Calculated properties

At the PET-MAD-S 1.6 (machine-learned potential) level, the (010) surface of Pb3Se2Te (C2/m) (6.7 Å film) shows an E_surf of 0.52 J m⁻².
At the DFT-PBEsol level, SnSi2O6 (C222) shows a theoretical band gap of 3.28 eV.
According to DFT-PBEsol, a (110) slab of B2 cobalt monoaluminide (9.9 Å thick layer) has a DOS near EF (about ±0.2 eV) of 0.565 states/eV per atom.
According to DFT (LDA), the (001) surface of La4Y2O9 (C2/m) (8.8 Å film) (remark: doubtful: it includes the strain energy of another functional's geometry) has an E_surf of 0.76 J m⁻².